DFT results

AgAsS2 (R-3) | r2SCAN | slope of the CB edge energy vs. temperature at room temperature in a fixed cell -0.48 meV/K | zero-point renormalization of the conduction band minimum at fixed lattice parameters -112 meV | CB edge energy shift ΔE_c at room temperature excluding lattice expansion -210 meV
rock-salt BaO (Fm-3m) | r2SCAN | slope of the CB edge energy vs. temperature at room temperature in a fixed cell 0.12 meV/K | zero-point renormalization of the conduction band minimum at fixed lattice parameters -103 meV | CB edge energy shift ΔE_c at room temperature excluding lattice expansion -60 meV
ordered Cd0.2Zn0.8Se0.8S0.2 (Imm2) | r2SCAN | slope of the VB edge energy vs. temperature at room temperature in a fixed cell 0.17 meV/K | shift of the valence band top due to zero-point vibrations in a fixed cell 42 meV | electron–phonon renormalisation of the valence band maximum at room temperature with fixed lattice parameters 79 meV
pyrochlore-type Sc2Si2O7 | r2SCAN | slope of the CB edge energy vs. temperature at room temperature in a fixed cell -0.57 meV/K | zero-point renormalization of the conduction band minimum at fixed lattice parameters -446 meV | CB edge energy shift ΔE_c at room temperature excluding lattice expansion -533 meV
KHoS2 (R-3m) | r2SCAN | slope of the CB edge energy vs. temperature at room temperature in a fixed cell -0.17 meV/K | zero-point renormalization of the conduction band minimum at fixed lattice parameters -70 meV | CB edge energy shift ΔE_c at room temperature excluding lattice expansion -99 meV
MgAl2O4 spinel (Fd-3m) | r2SCAN | slope of the CB edge energy vs. temperature at room temperature in a fixed cell -0.22 meV/K | zero-point renormalization of the conduction band minimum at fixed lattice parameters -241 meV | CB edge energy shift ΔE_c at room temperature excluding lattice expansion -270 meV
LiSr3TaO6 (R-3c) | r2SCAN | slope of the CB edge energy vs. temperature at room temperature in a fixed cell -0.32 meV/K | zero-point renormalization of the conduction band minimum at fixed lattice parameters -234 meV | CB edge energy shift ΔE_c at room temperature excluding lattice expansion -284 meV
Al2CO (R-3m) | r2SCAN | slope of the VB edge energy vs. temperature at room temperature in a fixed cell 0.10 meV/K | shift of the valence band top due to zero-point vibrations in a fixed cell 166 meV | electron–phonon renormalisation of the valence band maximum at room temperature with fixed lattice parameters 180 meV
BaAg2SnS4 (I222) | r2SCAN | slope of the VB edge energy vs. temperature at room temperature in a fixed cell -0.14 meV/K | shift of the valence band top due to zero-point vibrations in a fixed cell 27 meV | electron–phonon renormalisation of the valence band maximum at room temperature with fixed lattice parameters -16 meV
corundum-type In2S3 | r2SCAN | slope of the CB edge energy vs. temperature at room temperature in a fixed cell -0.05 meV/K | zero-point renormalization of the conduction band minimum at fixed lattice parameters -31 meV | CB edge energy shift ΔE_c at room temperature excluding lattice expansion -39 meV
Cu2BeSnTe4 (I-4) | r2SCAN | slope of the CB edge energy vs. temperature at room temperature in a fixed cell -0.14 meV/K | zero-point renormalization of the conduction band minimum at fixed lattice parameters -14 meV | CB edge energy shift ΔE_c at room temperature excluding lattice expansion -49 meV
ordered Ba0.5Ca0.5Ga2O4 (Imm2) | r2SCAN | slope of the CB edge energy vs. temperature at room temperature in a fixed cell -0.42 meV/K | zero-point renormalization of the conduction band minimum at fixed lattice parameters -170 meV | CB edge energy shift ΔE_c at room temperature excluding lattice expansion -246 meV
Ga8As7P (F-43m) | r2SCAN | slope of the VB edge energy vs. temperature at room temperature in a fixed cell 0.15 meV/K | shift of the valence band top due to zero-point vibrations in a fixed cell 22 meV | electron–phonon renormalisation of the valence band maximum at room temperature with fixed lattice parameters 54 meV
Nb2Se9 (P-1) | r2SCAN | slope of the VB edge energy vs. temperature at room temperature in a fixed cell 0.55 meV/K | shift of the valence band top due to zero-point vibrations in a fixed cell 75 meV | electron–phonon renormalisation of the valence band maximum at room temperature with fixed lattice parameters 193 meV
monoclinic Y2O3 (C2/m) | r2SCAN | slope of the CB edge energy vs. temperature at room temperature in a fixed cell -0.33 meV/K | zero-point renormalization of the conduction band minimum at fixed lattice parameters -248 meV | CB edge energy shift ΔE_c at room temperature excluding lattice expansion -295 meV
alpha-Al2O3 (R-3c) | r2SCAN | slope of the VB edge energy vs. temperature at room temperature in a fixed cell 0.32 meV/K | shift of the valence band top due to zero-point vibrations in a fixed cell 437 meV | electron–phonon renormalisation of the valence band maximum at room temperature with fixed lattice parameters 473 meV
Y2(CN2)3 (C2/m) | r2SCAN | slope of the CB edge energy vs. temperature at room temperature in a fixed cell -0.10 meV/K | zero-point renormalization of the conduction band minimum at fixed lattice parameters -156 meV | CB edge energy shift ΔE_c at room temperature excluding lattice expansion -165 meV
W3MoSe8 (P-6m2) | r2SCAN | slope of the VB edge energy vs. temperature at room temperature in a fixed cell 0.01 meV/K | shift of the valence band top due to zero-point vibrations in a fixed cell 3 meV | electron–phonon renormalisation of the valence band maximum at room temperature with fixed lattice parameters 4 meV
Nowotny–Juza LiCdAs | r2SCAN | slope of the CB edge energy vs. temperature at room temperature in a fixed cell -0.05 meV/K | zero-point renormalization of the conduction band minimum at fixed lattice parameters -19 meV | CB edge energy shift ΔE_c at room temperature excluding lattice expansion -26 meV
RaGaSiH (P3m1) | r2SCAN | slope of the VB edge energy vs. temperature at room temperature in a fixed cell 0.15 meV/K | shift of the valence band top due to zero-point vibrations in a fixed cell 38 meV | electron–phonon renormalisation of the valence band maximum at room temperature with fixed lattice parameters 67 meV
2H-MoSe2 | r2SCAN | slope of the CB edge energy vs. temperature at room temperature in a fixed cell -0.17 meV/K | zero-point renormalization of the conduction band minimum at fixed lattice parameters -25 meV | CB edge energy shift ΔE_c at room temperature excluding lattice expansion -58 meV
2H-CuGaO2 | r2SCAN | slope of the VB edge energy vs. temperature at room temperature in a fixed cell 0.01 meV/K | shift of the valence band top due to zero-point vibrations in a fixed cell 125 meV | electron–phonon renormalisation of the valence band maximum at room temperature with fixed lattice parameters 125 meV
ordered In0.5Al0.5N (Pna21) | r2SCAN | slope of the CB edge energy vs. temperature at room temperature in a fixed cell -0.13 meV/K | zero-point renormalization of the conduction band minimum at fixed lattice parameters -75 meV | CB edge energy shift ΔE_c at room temperature excluding lattice expansion -96 meV
Sr2ZrO4 (Pbam) | r2SCAN | slope of the VB edge energy vs. temperature at room temperature in a fixed cell 0.41 meV/K | shift of the valence band top due to zero-point vibrations in a fixed cell 288 meV | electron–phonon renormalisation of the valence band maximum at room temperature with fixed lattice parameters 349 meV